First-principles data

KLuS2 (P63/mmc) by HSE06 → computed minimum direct band gap 4.03 eV
LiTi2Se3 (R-3m) by r²SCAN → maximum on-site magnetic moment 1.04 Bohr magnetons, μ_0M_s 0.00 T, absolute spin polarisation at the Fermi level 0.0 %, energy advantage of parallel spin alignment over the best alternative arrangement -36 meV per magnetic atom